Calculated properties

HSE03 run on CsLi5Bi2 (space group P3m1) finished: volume = 28.6 Å³ per atom
r²SCAN run on SrAg₂GaGe (space group Imm2) finished: electronic density of states near the Fermi level (within about 0.2 eV) = 0.355 states/eV per atom
HSE run on RhScAl2S6 (space group R-3) finished: alloy formation enthalpy from the R3̄ parent compounds RhAl₃S₆ and RhSc₃S₆ = 23.09 meV atom⁻¹
GGA-PBEsol run on LiBaBO3 (space group C2/m) finished: min. optical phonon freq. at Γ (imag. as negative) = -146.2 cm^-1, mean clamped-ion dielectric constant = 3.369, long-wavelength index of refraction (isotropic average) = 1.836
EV93 run on NaIn2Cl3 (space group Immm) finished: electron effective mass = 0.49 m0
r2SCAN+D4 run on LiThNTe (space group R3̄m) finished: low-frequency dielectric constant = 16.4
r²SCAN run on Sr6Bi3IBr2 (space group C2/m) finished: ΔEf = -1.60 eV atom⁻¹
GGA-PBEsol run on CaPtSiGe2 (space group I4mm), +2.4% biaxial strain in the (110) plane finished: calculated band gap = 0.00 eV